Q: What does HSE06 give for FeGe3Se2Te2 [Cm] (remark: not the ground state; doubtful: it relaxed to a cell whose proportions differ from the given one's by over 8%)?
A: The magnetic moment per atom is 0.50 μB/atom.